DFT results

r²SCAN+rVV10 run on HfF₄(100) with one added HfF₄ unit, added Hf atom (originally bonded to 6 F), 1.52 nm^2 surface supercell finished: Bader charge of the Hf atom = 2.89 e, length of the Hf atom's shortest bond to the surface = 2.07 Å
r²SCAN run on w-GaN:Gd with Gd at 8.33% of cation sites, (0001) film, -1% epitaxial strain, one Ga₄₄Gd₄N₄₈ SQS supercell (remark: not checked against measurements) finished: static permittivity perpendicular to c (at fixed strain) = 10.03, static permittivity along c (at fixed strain) = 11.50
HSE06 + Boltzmann transport with a constant relaxation time run on lutetium rhodium carbide LuRh₃C [No. 221], geometry optimized at the r²SCAN level (remark: the same calculation in r2SCAN missed its lab check on Hall coefficients for a constant mean free path; the mean Hall coefficient's sign depends on the scattering that is assumed) finished: ordinary weak-field Hall coefficient at 295 K (negative if electron-like) = 67.6 ×10⁻¹⁰ m³/C
r²SCAN-D4//ωB97X-D3(BJ) run on electron-induced cleavage of a free GeCl₂(OH) molecule into neutral GeCl₂, the OH⁺ fragment ion and 2 outgoing electrons (remark: not checked against measurements) finished: thermochemical threshold energy at 0 K = 15.29 eV
r²SCAN+rVV10 run on Mo_2 adsorbed on the (2×2) O(hcp)/Ru(0001) surface at 0.25 ML O coverage (remark: the slab's magnetism may be an artefact; this method missed its lab check; reactions weren't searched for, so a lower one may exist) finished: energy of a form that breaks surface bonds, relative to the lowest intact form = -3.58 eV
PBEsol run on LaNiSi2 [Cmcm], r2SCAN structure, axes c < a < b finished: ballistic conductance per area (across the (111) plane) = 0.546 ×10¹⁵ S/m²
RPBE//rev-vdW-DF2 run on the reaction SiBr3Cl* → SiBr2Cl* + Br* on Si-terminated Mo3Si(110) (remark: not checked against measurements) finished: reaction energy (each species adsorbed separately) = -1.30 eV
optB88-vdW//r²SCAN+rVV10 run on a-TiO₂ (4.1 OH/nm²), reaction O-H* + Hf(NMe2)4 → O-Hf(NMe2)3* + HNMe2 (Hf(NMe2)4 = tetrakis(dimethylamido)hafnium) at a full inhibitor layer of trimethoxy(propyl)silane (bound by Si(nPr)(OMe)3 + H* → SiC5H13O2* + CH4O; 2.0 per nm²), simulation cell cross-section 1.46 nm² (remark: not checked against measurements; one patch of a glass that a learned potential made; other bonds change too) finished: reaction energy (from the separated reactants to the adsorbed products) = -2.05 eV, reaction energy (from the separated reactants to the separated products) = -1.16 eV
optB88-vdW//rev-vdW-DF2 run on reaction Ru(acac)(CO)2* → Ru(acac)(CO)* + CO* on Al-terminated RuAl(100), acac: acetylacetonate (remark: the same calculation in rev-vdW-DF2 missed its lab check) finished: activation barrier from the adsorbed reactant = 1.55 eV
RPBE//rev-vdW-DF2 run on reaction cyclo[CCHCHCHCHCH]* → cyclo[CCCHCHCHCH]* + H* on Mo/N-terminated β-Mo2N(001) (remark: not checked against measurements) finished: reaction energy (each species adsorbed separately) = -0.06 eV
LAK on r²SCAN geometries run on amorphous InZnO_x (In/Zn = 1/1), O atom (bonded to 3 In and 1 Zn; 2.85 Å from the defect) at an O vacancy (charge 0; the missing O was bonded to 1 In and 3 Zn; nearest metals In at 1.5 Å, Zn at 1.7 Å, Zn at 2.4 Å, Zn at 2.4 Å and In at 3.4 Å) (remark: such values missed their lab check; a learned potential made the glass) finished: quadrupole coupling C_Q of ¹⁷O = 1.78 MHz
r²SCAN + T-matrix and Boltzmann transport run on zinc-blende BAs, In_B, charge q = 0, n_def = 1×10²⁰ cm⁻³ (remark: this method missed its lab check) finished: mean phonon-defect scattering rate from the mass change alone (1.5 THz) = 0.55 ns⁻¹, mean phonon-defect scattering rate from the mass change alone (2 THz) = 2.2 ns⁻¹, mean phonon-defect scattering rate from the mass change alone (3 THz) = 30 ns⁻¹, mean phonon-defect scattering rate from the mass change alone (4 THz) = 130 ns⁻¹, mean phonon-defect scattering rate from the mass change alone (6 THz) = 35 ns⁻¹, mean phonon-defect scattering rate from the mass change alone (8 THz) = 48 ns⁻¹